1. TiPd12Au3 (P4/mmm): DFT (r2SCAN) intraband plasma frequency 4.20 eV, square root of the mean-square Fermi velocity 3.31 ×10⁵ m/s, product of electrical resistivity ρ and carrier mean free path λ 11.6 ×10⁻¹⁶ Ω m², ωp,min 3.75 eV, maximum plasma frequency 4.41 eV, ρ × λ (best axis) 10.8 ×10⁻¹⁶ Ω m²
2. Au2AlSn2 (Cmc21): DFT (r2SCAN) intraband plasma frequency 3.75 eV, square root of the mean-square Fermi velocity 7.13 ×10⁵ m/s, product of electrical resistivity ρ and carrier mean free path λ 26.1 ×10⁻¹⁶ Ω m², ωp,min 2.48 eV, maximum plasma frequency 5.01 eV, ρ × λ (best axis) 15.3 ×10⁻¹⁶ Ω m²
3. Mg14HfAl (Amm2): DFT (r2SCAN) intraband plasma frequency 4.07 eV, square root of the mean-square Fermi velocity 5.51 ×10⁵ m/s, product of electrical resistivity ρ and carrier mean free path λ 18.0 ×10⁻¹⁶ Ω m², ωp,min 3.55 eV, maximum plasma frequency 4.33 eV, ρ × λ (best axis) 16.4 ×10⁻¹⁶ Ω m²
4. Ir2GeSi (P21/c): DFT (r2SCAN) intraband plasma frequency 3.83 eV, square root of the mean-square Fermi velocity 4.63 ×10⁵ m/s, product of electrical resistivity ρ and carrier mean free path λ 16.6 ×10⁻¹⁶ Ω m², ωp,min 2.58 eV, maximum plasma frequency 5.52 eV, ρ × λ (best axis) 8.95 ×10⁻¹⁶ Ω m²
5. Pd2AgGa8 (C2/m): DFT (r2SCAN) intraband plasma frequency 5.13 eV, square root of the mean-square Fermi velocity 8.41 ×10⁵ m/s, product of electrical resistivity ρ and carrier mean free path λ 16.7 ×10⁻¹⁶ Ω m², ωp,min 4.47 eV, maximum plasma frequency 5.72 eV, ρ × λ (best axis) 13.9 ×10⁻¹⁶ Ω m²
6. ScRhGa2 (Cmcm): DFT (r2SCAN) intraband plasma frequency 4.88 eV, square root of the mean-square Fermi velocity 5.17 ×10⁵ m/s, product of electrical resistivity ρ and carrier mean free path λ 11.3 ×10⁻¹⁶ Ω m², ωp,min 4.53 eV, maximum plasma frequency 5.40 eV, ρ × λ (best axis) 9.41 ×10⁻¹⁶ Ω m²
7. SrNi2Si (Pmmn): DFT (r2SCAN) intraband plasma frequency 4.00 eV, square root of the mean-square Fermi velocity 5.82 ×10⁵ m/s, product of electrical resistivity ρ and carrier mean free path λ 19.0 ×10⁻¹⁶ Ω m², ωp,min 1.12 eV, maximum plasma frequency 4.85 eV, ρ × λ (best axis) 12.5 ×10⁻¹⁶ Ω m²
8. LaCoRh2B (P4/mmm): DFT (r2SCAN) intraband plasma frequency 3.52 eV, square root of the mean-square Fermi velocity 5.04 ×10⁵ m/s, product of electrical resistivity ρ and carrier mean free path λ 22.2 ×10⁻¹⁶ Ω m², ωp,min 3.42 eV, maximum plasma frequency 3.71 eV, ρ × λ (best axis) 16.4 ×10⁻¹⁶ Ω m²
9. ScFe3Si2 (P6/mmm): DFT (r2SCAN) intraband plasma frequency 1.58 eV, square root of the mean-square Fermi velocity 2.85 ×10⁵ m/s, product of electrical resistivity ρ and carrier mean free path λ 59.0 ×10⁻¹⁶ Ω m², ωp,min 1.41 eV, maximum plasma frequency 1.88 eV, ρ × λ (best axis) 48.1 ×10⁻¹⁶ Ω m²
10. Sc6Ag5 (Immm): DFT (r2SCAN) intraband plasma frequency 2.96 eV, square root of the mean-square Fermi velocity 3.09 ×10⁵ m/s, product of electrical resistivity ρ and carrier mean free path λ 18.8 ×10⁻¹⁶ Ω m², ωp,min 2.07 eV, maximum plasma frequency 3.90 eV, ρ × λ (best axis) 11.4 ×10⁻¹⁶ Ω m²
11. RuIrGaAl (Pmmm): DFT (r2SCAN) intraband plasma frequency 6.39 eV, square root of the mean-square Fermi velocity 8.86 ×10⁵ m/s, product of electrical resistivity ρ and carrier mean free path λ 11.2 ×10⁻¹⁶ Ω m², ωp,min 6.38 eV, maximum plasma frequency 6.43 eV, ρ × λ (best axis) 10.7 ×10⁻¹⁶ Ω m²
12. Y2Rh3IrGa4 (P-4m2): DFT (r2SCAN) intraband plasma frequency 4.20 eV, square root of the mean-square Fermi velocity 5.24 ×10⁵ m/s, product of electrical resistivity ρ and carrier mean free path λ 15.2 ×10⁻¹⁶ Ω m², ωp,min 3.37 eV, maximum plasma frequency 4.56 eV, ρ × λ (best axis) 12.8 ×10⁻¹⁶ Ω m²
13. Y3PSe2 (Immm): DFT (r2SCAN) intraband plasma frequency 4.67 eV, square root of the mean-square Fermi velocity 7.44 ×10⁵ m/s, product of electrical resistivity ρ and carrier mean free path λ 17.4 ×10⁻¹⁶ Ω m², ωp,min 3.53 eV, maximum plasma frequency 5.54 eV, ρ × λ (best axis) 13.2 ×10⁻¹⁶ Ω m²
14. LaMg11Ni (C2/m): DFT (r2SCAN) intraband plasma frequency 3.67 eV, square root of the mean-square Fermi velocity 4.79 ×10⁵ m/s, product of electrical resistivity ρ and carrier mean free path λ 19.2 ×10⁻¹⁶ Ω m², ωp,min 3.26 eV, maximum plasma frequency 4.16 eV, ρ × λ (best axis) 16.7 ×10⁻¹⁶ Ω m²
15. Ti4Ni2Pd3 (C2/m): DFT (r2SCAN) intraband plasma frequency 2.98 eV, square root of the mean-square Fermi velocity 2.32 ×10⁵ m/s, product of electrical resistivity ρ and carrier mean free path λ 14.7 ×10⁻¹⁶ Ω m², ωp,min 2.56 eV, maximum plasma frequency 3.42 eV, ρ × λ (best axis) 13.3 ×10⁻¹⁶ Ω m²
16. La2Pt3GaGe4 (P-4m2): DFT (r2SCAN) intraband plasma frequency 4.54 eV, square root of the mean-square Fermi velocity 6.57 ×10⁵ m/s, product of electrical resistivity ρ and carrier mean free path λ 16.4 ×10⁻¹⁶ Ω m², ωp,min 2.88 eV, maximum plasma frequency 5.17 eV, ρ × λ (best axis) 13.0 ×10⁻¹⁶ Ω m²
17. CaPdSn2 (P21/m): DFT (r2SCAN) intraband plasma frequency 4.66 eV, square root of the mean-square Fermi velocity 7.19 ×10⁵ m/s, product of electrical resistivity ρ and carrier mean free path λ 17.0 ×10⁻¹⁶ Ω m², ωp,min 3.28 eV, maximum plasma frequency 5.35 eV, ρ × λ (best axis) 13.3 ×10⁻¹⁶ Ω m²
18. Hf2TiNi4As4 (Pm): DFT (r2SCAN) intraband plasma frequency 1.10 eV, square root of the mean-square Fermi velocity 2.05 ×10⁵ m/s, product of electrical resistivity ρ and carrier mean free path λ 90.3 ×10⁻¹⁶ Ω m², ωp,min 0.89 eV, maximum plasma frequency 1.21 eV, ρ × λ (best axis) 70.0 ×10⁻¹⁶ Ω m²
19. Mo3Cr (Fm-3m): DFT (r2SCAN) intraband plasma frequency 5.43 eV, square root of the mean-square Fermi velocity 5.87 ×10⁵ m/s, product of electrical resistivity ρ and carrier mean free path λ 10.4 ×10⁻¹⁶ Ω m², transport spin polarization -13 %
20. Sc3NiIn (P63/mmc): DFT (r2SCAN) intraband plasma frequency 2.27 eV, square root of the mean-square Fermi velocity 3.06 ×10⁵ m/s, product of electrical resistivity ρ and carrier mean free path λ 30.7 ×10⁻¹⁶ Ω m², ωp,min 1.90 eV, maximum plasma frequency 2.87 eV, ρ × λ (best axis) 20.1 ×10⁻¹⁶ Ω m²
21. Co2ZnAl (Fm-3m): DFT (r2SCAN) intraband plasma frequency 4.50 eV, square root of the mean-square Fermi velocity 5.35 ×10⁵ m/s, product of electrical resistivity ρ and carrier mean free path λ 13.3 ×10⁻¹⁶ Ω m²
22. La6Fe2Zn (Immm): DFT (r2SCAN) intraband plasma frequency 1.86 eV, square root of the mean-square Fermi velocity 2.22 ×10⁵ m/s, product of electrical resistivity ρ and carrier mean free path λ 34.8 ×10⁻¹⁶ Ω m², ωp,min 1.63 eV, maximum plasma frequency 2.04 eV, ρ × λ (best axis) 31.1 ×10⁻¹⁶ Ω m²
23. Mg3Ga13 (Amm2): DFT (r2SCAN) intraband plasma frequency 6.92 eV, square root of the mean-square Fermi velocity 9.72 ×10⁵ m/s, product of electrical resistivity ρ and carrier mean free path λ 10.7 ×10⁻¹⁶ Ω m², ωp,min 6.75 eV, maximum plasma frequency 7.05 eV, ρ × λ (best axis) 10.5 ×10⁻¹⁶ Ω m²
24. Sc3HfSi8 (Pmm2): DFT (r2SCAN) intraband plasma frequency 4.55 eV, square root of the mean-square Fermi velocity 6.76 ×10⁵ m/s, product of electrical resistivity ρ and carrier mean free path λ 17.0 ×10⁻¹⁶ Ω m², ωp,min 2.61 eV, maximum plasma frequency 5.38 eV, ρ × λ (best axis) 12.4 ×10⁻¹⁶ Ω m²